Calculated properties

N2NiO6 (Pmn2_1, #31) was studied in r2SCAN+U, where its nearest neighbours (N–O) equals 1.22 Å and its nearest neighbours (Ni–O) equals 1.99 Å.

C11H10O3N2S (Cm) was studied in r2SCAN+rVV10, where its nearest neighbours (C–H) equals 1.08 Å, its nearest neighbours (C–O) equals 1.21 Å, its nearest neighbours (C–N) equals 1.30 Å and its nearest neighbours (C–S) equals 1.71 Å.

Within r2SCAN+rVV10, C14H8N6O4Pb (P2_12_12, #18) is found to have a nearest neighbours (N–H) of 1.03 Å, a nearest neighbours (C–H) of 1.08 Å, a nearest neighbours (C–O) of 1.25 Å, a nearest neighbours (C–N) of 1.31 Å, a nearest neighbours (C–C) of 1.38 Å and a nearest neighbours (Pb–O) of 2.51 Å.

Within r²SCAN, Pd15InBi4 (P4/mmm) is found to have a nearest neighbours (Pd–In) of 2.82 Å, a nearest neighbours (Pd–Pd) of 2.82 Å and a nearest neighbours (Pd–Bi) of 2.85 Å.

Within r²SCAN, AsPSc3 (Pmmn, #59) is found to have a nearest neighbours (Sc–P) of 2.59 Å and a nearest neighbours (Sc–As) of 2.71 Å.

Within r²SCAN, In2La3Mg3Pd (P-62m, #189) is found to have a nearest neighbours (Mg–Pd) of 2.97 Å, a nearest neighbours (Mg–In) of 3.05 Å and a nearest neighbours (La–Pd) of 3.07 Å.

Ga3La2MgNi4 (P-4m2, #115) was studied in r²SCAN, where its nearest neighbours (Ni–Ga) equals 2.39 Å, its nearest neighbours (Mg–Ni) equals 2.55 Å and its nearest neighbours (La–Ni) equals 3.19 Å.

AuFe2Zr5 (I4/mcm, #140) was studied in r²SCAN, where its nearest neighbours (Zr–Fe) equals 2.68 Å and its nearest neighbours (Zr–Au) equals 2.88 Å.